Calculated properties

Q: What does DFT (r2SCAN) give for the (010) surface of V5Ru6Zn [Cmmm] (18.9 Å film)?
A: The work function is 4.9 eV.

Q: What does r2SCAN+SOC give for the (0 1 0) face of NbRu₄CuAl₄ [Amm2] (8.4 Å thin film)?
A: The work function is 4.8 eV.

Task: estimate the hybrid DFT (HSE06) result for the (1 0 0) face of AuCuIn [I4mm] (8.5 Å thin film).
Answer: work function 4.1 eV

Task: estimate the DFT (r2SCAN) result for the (1 1 0) face of La₅NS₄ [I4/mmm] (8.6 Å thin film).
Answer: work function 2.0 eV

Q: What does DFT-PBEsol give for the (110) surface of AgInSn2 [P4/mmm] (11.7 Å film)?
A: The work function is 4.2 eV.

Q: What does WC give for an isolated sheet of AgP₂VS₆ (remark: not the ground state)?
A: The work function is 5.4 eV.

Task: estimate the DFT (r2SCAN) result for the (1 1 0) face of Ti₂NbIn [Fm3̄m] (9.2 Å thin film).
Answer: work function 4.3 eV

Q: What does v2-sregTM give for the (10-10) surface of Mg3La3IrPd2 [P-62m] (6.5 Å film)?
A: The work function is 3.0 eV.

Q: What does DFT-PBEsol give for the (0 1 0) face of Y₃Ag₂Si₄ [C2/m] (4.2 Å thin film)?
A: The work function is 4.0 eV.

Task: estimate the DFT (r2SCAN) result for the (101̄0) face of CoPt₅ [P6̄2m] (8.2 Å thin film).
Answer: work function 5.2 eV

Task: estimate the BEEF-vdW result for the (010) surface of Mg2YAu [Cmcm] (15.2 Å film).
Answer: work function 3.2 eV

Q: What does DFT (r2SCAN) give for the (1 1 0) face of Ba₅Ag [P4/mmm] (5.9 Å thin film)?
A: The work function is 2.2 eV.

Q: What does DFT-PBEsol give for the (112̄0) face of IrCo₃Ni₂ [P3m1] (6.4 Å thin film)?
A: The work function is 4.7 eV.

Task: estimate the DFT (r2SCAN) result for the (0 1 0) face of ordered Ge₂.₅Si₁.₅C [Imm2] (7.3 Å thin film).
Answer: work function 4.7 eV

Task: estimate the DFT (LDA) result for the (1 1 0) face of Ag₃Cu₇ [P4mm] (5.8 Å thin film).
Answer: work function 5.0 eV

Q: What does r2SCAN+SOC give for the (0 0 1) face of SrMg₂Pt [Cmcm] (4.1 Å thin film)?
A: The work function is 3.2 eV.

Q: What does r2SCAN+D3(BJ)-ATM give for the (001) surface of ScHfAg [Pnma] (12.1 Å film)?
A: The work function is 3.8 eV.

Task: estimate the DFT-PBEsol result for the (1 0 1) face of U₂N₂Te [I4/mmm] (11.0 Å thin film).
Answer: work function 2.2 eV

Task: estimate the DFT (r2SCAN) result for an isolated sheet of NiTeS [P3m1] (1-layer) (remark: doubtful).
Answer: work function 4.5 eV

Task: estimate the r2SCAN+rVV10 result for the (1 1 0) face of Sc₃RhNi₂ [P4/mmm] (4.4 Å thin film).
Answer: work function 3.5 eV

Task: estimate the r2SCAN+SOC result for the (1 1 0) face of MoRuAl [I4mm] (6.2 Å thin film).
Answer: work function 4.5 eV

Task: estimate the optB88-vdW result for the (110) surface of Pt5PdCu4 [P4/mmm] (7.7 Å film).
Answer: work function 5.5 eV

Task: estimate the rMS-RPBEl result for the (100) surface of CaNi4Sb2 [P42/mnm] (11.3 Å film).
Answer: work function 3.7 eV

Task: estimate the hybrid DFT (HSE06) result for the (1 1 0) face of CaMgYZn [P4mm] (5.0 Å thin film).
Answer: work function 3.0 eV